Calculated properties

Crystal, Space group, System, Method, Result
Al5 As4 In1 P2, "P3m1, no. 156", -0.5% biaxial strain parallel to (0001), DD-PBE0, theoretical Eg (direct) 1.816 eV; median photon energy of the optical transitions 5.000 eV
Mg6TiO8 (magnesium titanium oxide), "Fm-3m, no. 225", -, GGA-PBEsol, theoretical Eg (direct) 3.701 eV
Bi3SbSe2Te4, Pm, -, PBEsol+D3(BJ), theoretical Eg (direct) 0.170 eV
C10O10Tc2, C2/c, -, HSE12s, theoretical Eg (direct) 3.699 eV